DFT results

- Pt at an Zr site in a-Zr₄₁Si₁₁N₄₈, mean of the per-site values: PBEsol on r²SCAN geometries (remark: not checked against measurements; a learned potential made the glass; some hops don't start from their lowest state; sites were chosen for an easy hop of the host's atom) activation barrier for a jump into an adjacent vacant Zr site 0.70 eV
- Si at an Zr site in a-Zr₄₁Si₁₁N₄₈, mean of the per-site values: PBEsol on r²SCAN geometries (remark: not checked against measurements; a learned potential made the glass; sites were chosen for an easy hop of the host's atom) activation barrier for a jump into an adjacent vacant Zr site 1.47 eV